HSE06 run on orthorhombic CaAu₂SiS₄ [I222] finished: median energy of optical transitions = 6.602 eV
HSE06 run on hexagonal Zr₅Sn₃S [P6₃/mcm], neutral V_Zr (17-fold site), periodic cell with 36 atoms finished: DOS within ~0.4 eV of EF = 0.378 states/eV per atom
PBEsol run on Ta4Nb3N7 [P-6m2] finished: formation enthalpy = -1.33 eV/atom
r2SCAN run on Mg₂Zn₂Al, (100) film, ~13 Å thick, indexed on the ordered crystal's axes, outermost Mg replaced by Ca finished: DOS within ~0.2 eV of EF = 0.394 states/eV per atom
PBEsol run on rhombohedral ordered Ba₁.₅Sr₁.₅GeO [R3̄m] finished: formation enthalpy = -1.37 eV/atom
PBEsol run on trigonal Al₆As₅Sb [P3m1], neutral V_As (site 2 of 5), periodic cell with 48 atoms (remark: doubtful) finished: net μ_spin per cell = 0.333 μB, max. atomic spin moment ms = 0.023 μB
optB88-vdW run on TiTa4NbC6 [Pmm2] finished: DOS within ~0.4 eV of EF = 0.326 states/eV per atom
HSE06+D3(BJ) run on ZrPtSe2Te2 [P3m1], P substituting for Se (next to 3 Zr), 1 in 8 finished: DOS within ~0.4 eV of EF = 0.149 states/eV per atom
TPSS run on orthorhombic Ga₆PAs₄Sb [Pmm2] finished: calculated width of the largest electronic gap close to EF = 0.448 eV, calculated HOMO-LUMO energy gap ΔEHL = 0.448 eV
r2SCAN run on monoclinic Cu₂HgSnSeS₃ [Cm] finished: mixing energy relative to Cu₂HgSnSe₄ and Cu₂HgSnS₄ in the I4̄2m structure = 2.597 meV/atom
HISS run on Hf6CuTe2, (10-10) film, about 13 Å thick (on the ordered crystal's own axes), with Zr for the outermost Hf (remark: doubtful: this k-mesh is coarse for a metal) finished: electron work function = 3.38 eV
PBEsol run on hexagonal RuPt [P6̄m2] finished: average volume per atom = 14.2 A^3/atom
PBEsol run on tetragonal NbZn₂Ga [P4/mmm], Ge_Ga, 1 out of 8 finished: DOS within ~0.4 eV of EF = 0.239 states/eV per atom
r2SCAN run on trigonal GaAl₅N₆ [P3m1], neutral V_Al (site 1 of 5), periodic cell with 48 atoms finished: net μ_spin per cell = 3.002 μB, max. atomic spin moment ms = 0.523 μB
SCAN+rVV10 run on cubic MgScNi₄ [F4̄3m] finished: DOS within ~0.4 eV of EF = 0.780 states/eV per atom
PBEsol run on Ir2Rh7 [P-31m], (11-20) surface, 7.0 Å film finished: surface formation energy = 2.87 J m⁻²